Compound & Space group & Theory & Remark & Result \\
\hline
Ag$_{2}$MgSr & Pnma & DFT (r2SCAN) & - & volume 25.5 Å³/atom \\
ML PdS$_{2}$ contacted by TiN (100) & - & r2SCAN+rVV10 with HSE06 band edges & this method failed a lab check: a barrier's change between two contacts, against spectra & electron barrier 0.584 eV; hole barrier 1.65 eV \\
Pm-3m FeCo(110) on Fm-3m Au(100), fit 3 & - & r2SCAN+rVV10 & - & work of separation 3.28 J/m²; shortest distance across 2.54 Å; contact potential -0.190 eV \\
RuGa$_{2}$ (111) deposited on trigonal SiO$_{2}$ (01$\bar{1}$1) & - & r2SCAN+rVV10 & - & shortest distance across 1.83 Å \\
film of MnTe (10$\bar{1}$0) on Si (111), coincidence cell 3 & - & r2SCAN+rVV10 with HSE06 band edges & - & valence offset (film less substrate) 0.0744 eV; conduction offset (film less substrate) 0.0238 eV \\
Pna21 MgSiN2(010) on Fd-3m Si(110) & - & r2SCAN+rVV10 & - & work of separation 2.30 J/m²; shortest distance across 1.77 Å; interface dipole -1.47 eV \\
ditantalum silicide & I4/mcm & DFT (r2SCAN) & - & magnetic moment 0.00 μB/atom \\
Ta$_{2}$AlC (0001) deposited on hexagonal BN (0001) & - & r2SCAN+rVV10 & - & shortest distance across 2.24 Å; interface dipole 1.66 eV \\
LuNiSb (110) deposited on MgO (100) & - & r2SCAN+rVV10 & - & work of separation 0.865 J/m²; shortest distance across 2.32 Å; interface dipole 1.80 eV \\
ScPd$_{3}$ (110) deposited on TaAs$_{2}$ (20$\bar{1}$) & - & r2SCAN+rVV10 & - & work of separation 2.73 J/m²; shortest distance across 2.30 Å; contact potential -0.630 eV \\
film of CaTe (100) on SnTe (100) & - & r2SCAN+rVV10 with HSE06 band edges & - & valence offset (film less substrate) -1.10 eV; conduction offset (film less substrate) 0.669 eV \\
In0.1875Al0.125Ga0.6875As0.0625P0.9375/In0.3125Ga0.6875As0.8125P0.1875 on GaAs(001) & - & HSE06 with spin–orbit coupling & - & electron barrier from the first layer into the second -0.362 eV; hole barrier from the first layer into the second -0.445 eV; calculated first layer's gap 1.90 eV; calculated second layer's gap 1.09 eV \\
Cs$_{2}$P$_{3}$ (001) deposited on CaO (100) & - & r2SCAN+rVV10 & - & work of separation 0.166 J/m²; shortest distance across 3.40 Å; interface dipole -0.328 eV \\
Hf (0001) deposited on NdSF (001) & - & r2SCAN+rVV10 & this method failed a lab check: work of separation & work of separation 2.29 J/m² \\
LaSe (100)/AlTaO$_{4}$ (001) & - & r2SCAN+rVV10 with HSE06 band edges & this method failed a lab check: a barrier's change between two metals on one substrate & electron barrier 0.247 eV; hole barrier 4.74 eV \\
P4/mmm CoPt(101) on P63/mmc SrAgP(10-10) & - & r2SCAN+rVV10 & - & shortest distance across 2.29 Å; interface dipole 1.46 eV \\